First-principles data

formula; system; theory; remark; reaction enthalpy ΔH at T = 298 K [eV]
reaction Sc(Me-amd)3(g) + 3/2 [AlI3]2(g) + 3 H2(g) → Al3Sc(s) + 3 CH3CHNCH3(g) + 3 HCN(g) + 9 HI(g); Me-amd: N,N'-dimethylacetamidinate; ωB97M-V with measured sublimation enthalpies and rev-vdW-DF2's formation energy of the solid; this method missed its lab check; 17.15
reaction Rh(EtCp)(chd)(g) + 39/4 O2(g) → Rh(s) + C6H6(g) + 7 CO2(g) + 11/2 H2O(g); chd: 1,3-cyclohexadiene; CCSD(T) with measured sublimation enthalpies; -; -43.62